Within DFT-HSE06, Na4BaP2 (R-3m) is found to have a calculated lowest direct bandgap of 1.583 eV. Within TPSS, Mg4GeSe5 (I4/m) ((001)-plane biaxial strain: +1.5%) is found to have a cell volume per atom of 21.6 Å³ per atom. Within DFT-PBEsol, LaSi2Ge3 (Imm2) is found to have a cell volume per atom of 19.6 Å³ per atom. polar orthorhombic ZrO2 ((010)-plane biaxial strain: +1%) was studied in PET-OMat-S (machine-learned potential), where its E_strained − E_unstrained equals 2.478 meV per atom and its avg. in-plane stress (+ = tension) equals 3.299 GPa. Within DFT-PBEsol, Cd2HgZnTe4 (Pm) is found to have a heat of formation of -0.31 eV/atom. LiSrP (R-3m) was studied in evGW@r²SCAN, where its calculated band gap equals 2.31 eV. Zn5S3Te2 (C2) (+3% uniaxial strain along [010], other dimensions held) was studied in Stillinger-Weber (force field), where its lowest Γ-point phonon frequency excluding acoustic modes (imaginary reported as negative) equals 102.2 cm⁻¹. Nb4VCN4 (P-6m2) was studied in DFT-PBEsol, where its C33 equals 820.4 GPa, its C44 equals 194.3 GPa, its ν_VRH equals 0.244, its longitudinal sound speed in the polycrystalline material equals 8.674 km s⁻¹, its aggregate shear-wave velocity V_S equals 5.049 km s⁻¹ and its Θ_D (elastic) equals 765.4 K. Within PET-OMAD-S (machine-learned potential), In2BiSbSe4 (P2/m) ((001)-plane biaxial strain: +0.8%) is found to have a cell volume per atom of 26.9 Å³ per atom. Within DFT-r2SCAN, Y2CoGa3 (Cm) is found to have a mean density of states in a window of roughly ±0.2 eV centred on E_F of 0.666 states/eV per atom, a direction-averaged Drude plasma frequency of 3.397 eV and a ρ × λ (directional average) of 16.04 10⁻¹⁶ Ω m². Within PET-OMat-S (machine-learned potential), Lu2PdAg (P4/mmm) (remark: without LO-TO splitting) is found to have a top zone-centre optical mode of 116 cm⁻¹. In2S2Se (Cc) was studied in DFT-HSE06, where its conduction-band effective mass equals 0.22 m_e.